Calculated properties

1. Be-doped wurtzite ZnO with Be on 25% of cation sites, (0001)-oriented film at +3% biaxial strain, single Zn36Be12O48 special quasirandom structure: r²SCAN+rVV10 effective coordination number of Zn 4.0, mean bond length of Zn 1.981 Å, effective coordination number of Be 3.9, mean bond length of Be 1.705 Å, effective coordination number of O 3.4, mean bond length of O 1.866 Å
2. zinc blende ZnO with Cd on 41.7% of the cation sites, stress-free, one quasi-random Zn28Cd20O48 cell: r²SCAN+rVV10 effective coordination number of Zn 4.0, mean bond length of Zn 1.973 Å, effective coordination number of Cd 4.0, mean bond length of Cd 2.180 Å, effective coordination number of O 3.7, mean bond length of O 2.033 Å
3. ZnO in the NaCl (B1) structure containing 4.17% sodium and 4.17% scandium on the metal sites, unstressed, disorder represented by a single Zn44Na2Sc2O48 quasirandom cell: r²SCAN+rVV10 effective coordination number of Zn 5.9, mean bond length of Zn 2.128 Å, effective coordination number of Sc 6.0, mean bond length of Sc 2.113 Å, effective coordination number of Na 6.0, mean bond length of Na 2.261 Å
4. layered hexagonal (held flat) ZnO with Mg on 50% of the cation sites, clamped to the wurtzite phase's (0001) plane at 0% biaxial strain, one quasi-random Zn24Mg24O48 cell: r²SCAN+rVV10 effective coordination number of Zn 3.4, mean bond length of Zn 1.895 Å, effective coordination number of Mg 3.9, mean bond length of Mg 1.920 Å, effective coordination number of O 3.6, mean bond length of O 1.908 Å
5. zinc blende ZnO with Sr on 4.17% of the cation sites, stress-free, one quasi-random Zn46Sr2O48 cell: r²SCAN+rVV10 effective coordination number of Zn 4.0, mean bond length of Zn 1.969 Å, effective coordination number of Sr 4.0, mean bond length of Sr 2.325 Å, effective coordination number of O 3.9, mean bond length of O 1.972 Å
6. polar orthorhombic (Pca21) ZrO2 with Zn on 3.12% of the cation sites and compensating vacancies on 1.56% of the O sites, (111) film at 0% biaxial strain, one quasi-random Zr31ZnO63 cell: r²SCAN+rVV10 effective coordination number of Zn 5.0, mean bond length of Zn 2.084 Å, effective coordination number of Zr 6.7, mean bond length of Zr 2.143 Å, effective coordination number of O 3.4, mean bond length of O 2.141 Å
7. cation-deficient wurtzite Zn0.67Mg0.33O with 2.08% of cation sites vacant to compensate Sn on 2.08% of cation sites, unstressed, disorder represented by a single Zn30Mg16SnO48 quasirandom cell: r²SCAN+rVV10 effective coordination number of Zn 4.0, mean bond length of Zn 1.971 Å, effective coordination number of Mg 3.9, mean bond length of Mg 1.960 Å, effective coordination number of Sn 4.9, mean bond length of Sn 2.030 Å
8. Be-doped wurtzite ZnO with Be on 8.33% of cation sites, (0001)-oriented film at 0% biaxial strain, single Zn44Be4O48 special quasirandom structure: r²SCAN+rVV10 effective coordination number of Zn 4.0, mean bond length of Zn 1.964 Å, effective coordination number of Be 4.0, mean bond length of Be 1.689 Å, effective coordination number of O 3.8, mean bond length of O 1.921 Å
9. Ca-doped wurtzite ZnO with Ca on 50% of cation sites, unstressed, disorder represented by a single Zn24Ca24O48 quasirandom cell: r²SCAN+rVV10 effective coordination number of Zn 3.9, mean bond length of Zn 1.993 Å, effective coordination number of Ca 4.5, mean bond length of Ca 2.260 Å, effective coordination number of O 3.7, mean bond length of O 2.091 Å
10. cation-deficient wurtzite Zn0.67Mg0.33O with 4.17% of cation sites vacant to compensate Ce on 4.17% of cation sites, unstressed, disorder represented by a single Zn28Mg16Ce2O48 quasirandom cell: r²SCAN+rVV10 effective coordination number of Zn 4.0, mean bond length of Zn 1.970 Å, effective coordination number of Mg 4.0, mean bond length of Mg 1.972 Å, effective coordination number of Ce 4.4, mean bond length of Ce 2.173 Å
11. Mg-doped rocksalt ZnO with 8.33% of the cation sites substituted, unstressed, disorder represented by a single Zn44Mg4O48 quasirandom cell: r²SCAN+rVV10 effective coordination number of Zn 6.0, mean bond length of Zn 2.126 Å, effective coordination number of Mg 6.0, mean bond length of Mg 2.104 Å, effective coordination number of O 6.0, mean bond length of O 2.124 Å
12. monoclinic (P21/c) Hf0.5Zr0.5O2 with Zn on 3.12% of the cation sites and compensating vacancies on 1.56% of the O sites, clamped to the polar phase's (001) plane at +2% biaxial strain, in its own lowest orientation, one quasi-random Zr16Hf15ZnO63 cell: r²SCAN+rVV10 effective coordination number of Zn 5.3, mean bond length of Zn 2.109 Å, effective coordination number of Hf 6.6, mean bond length of Hf 2.122 Å, effective coordination number of Zr 6.6, mean bond length of Zr 2.135 Å
13. Mg-doped wurtzite ZnO with Mg on 33.3% of cation sites, (0001)-oriented film at 0% biaxial strain, single Zn32Mg16O48 special quasirandom structure: r²SCAN+rVV10 effective coordination number of Zn 4.0, mean bond length of Zn 1.971 Å, effective coordination number of Mg 4.0, mean bond length of Mg 1.961 Å, effective coordination number of O 4.0, mean bond length of O 1.968 Å
14. zincblende ZnO with 8.33% Ca cation substitution, unstressed, disorder represented by a single Zn44Ca4O48 quasirandom cell: r²SCAN+rVV10 effective coordination number of Zn 4.0, mean bond length of Zn 1.970 Å, effective coordination number of Ca 4.0, mean bond length of Ca 2.195 Å, effective coordination number of O 3.9, mean bond length of O 1.979 Å
15. Ca-doped rocksalt ZnO with 33.3% of the cation sites substituted, unstressed, disorder represented by a single Zn32Ca16O48 quasirandom cell: r²SCAN+rVV10 effective coordination number of Zn 5.6, mean bond length of Zn 2.151 Å, effective coordination number of Ca 5.8, mean bond length of Ca 2.294 Å, effective coordination number of O 5.5, mean bond length of O 2.191 Å
16. wurtzite ZnO with Mg on 16.7% of the cation sites, (0001) film at -2% biaxial strain, one quasi-random Zn40Mg8O48 cell: r²SCAN+rVV10 effective coordination number of Zn 4.0, mean bond length of Zn 1.956 Å, effective coordination number of Mg 4.0, mean bond length of Mg 1.944 Å, effective coordination number of O 4.0, mean bond length of O 1.954 Å
17. tetragonal (P42/nmc) phase of ZrO2 doped with Zn on 3.12% of cation sites, with 1.56% of the O sites vacant for charge compensation, unstressed, disorder represented by a single Zr31ZnO63 quasirandom cell: r²SCAN+rVV10 effective coordination number of Zn 3.7, mean bond length of Zn 1.976 Å, effective coordination number of Zr 6.6, mean bond length of Zr 2.153 Å, effective coordination number of O 3.3, mean bond length of O 2.149 Å
18. zincblende ZnO with 25% Sr cation substitution, unstressed, disorder represented by a single Zn36Sr12O48 quasirandom cell: r²SCAN+rVV10 effective coordination number of Zn 4.0, mean bond length of Zn 1.983 Å, effective coordination number of Sr 4.1, mean bond length of Sr 2.374 Å, effective coordination number of O 3.4, mean bond length of O 2.008 Å
19. wurtzite Zn0.67Mg0.33O with 2.08% uncompensated vacancies on the oxygen sublattice, unstressed, disorder represented by a single Zn32Mg16O47 quasirandom cell: r²SCAN+rVV10 effective coordination number of Zn 3.9, mean bond length of Zn 1.972 Å, effective coordination number of Mg 4.0, mean bond length of Mg 1.959 Å, effective coordination number of O 4.0, mean bond length of O 1.967 Å
20. antipolar o-HfO2 (Pbca) with 9.38% Zn cation substitution compensated by 4.69% vacancies on the O sublattice, unstressed, disorder represented by a single Hf29Zn3O61 quasirandom cell: r²SCAN+rVV10 effective coordination number of Zn 4.9, mean bond length of Zn 2.072 Å, effective coordination number of Hf 6.6, mean bond length of Hf 2.124 Å, effective coordination number of O 3.4, mean bond length of O 2.121 Å
21. rock salt ZnO with uncompensated vacancies on 2.08% of the O sites, fully relaxed Zn48O47 supercell: r²SCAN+rVV10 effective coordination number of Zn 5.9, mean bond length of Zn 2.127 Å, effective coordination number of O 6.0, mean bond length of O 2.127 Å
22. beryllium-doped ZnO, hexagonal BN-like polymorph with planarity enforced, 16.7% cation-site doping, unstressed, disorder represented by a single Zn40Be8O48 quasirandom cell: r²SCAN+rVV10 effective coordination number of Zn 4.0, mean bond length of Zn 1.984 Å, effective coordination number of Be 3.0, mean bond length of Be 1.618 Å, effective coordination number of O 3.1, mean bond length of O 1.852 Å
23. ZnO in the NaCl (B1) structure containing 25% sodium and 25% gallium on the metal sites, unstressed, disorder represented by a single Zn24Na12Ga12O48 quasirandom cell: r²SCAN+rVV10 effective coordination number of Zn 5.5, mean bond length of Zn 2.117 Å, effective coordination number of Ga 5.6, mean bond length of Ga 2.006 Å, effective coordination number of Na 5.9, mean bond length of Na 2.274 Å
24. rock salt ZnO with Mg on 41.7% of the cation sites, stress-free, one quasi-random Zn28Mg20O48 cell: r²SCAN+rVV10 effective coordination number of Zn 6.0, mean bond length of Zn 2.124 Å, effective coordination number of Mg 6.0, mean bond length of Mg 2.103 Å, effective coordination number of O 6.0, mean bond length of O 2.115 Å